First-principles data

When the reaction Cu(dmap)2(g) + 2 Al(C2H5)3(g) → Cu(s) + 2 Al(C2H5)2(dmap)(g) + 2 C2H4(g) + H2(g) (dmap: 1-dimethylamino-2-propoxide) is calculated with r2SCAN+rVV10//rev-vdW-DF2 (remark: this method missed its lab check, putting depositions too far uphill), the reaction energy without zero-point or thermal corrections is -2.90 eV, the ΔG at 200 °C with each gas at 1 bar is -4.08 eV, the ΔG at 300 °C with each gas at 1 bar is -4.28 eV and the ΔG at 400 °C with each gas at 1 bar is -4.48 eV.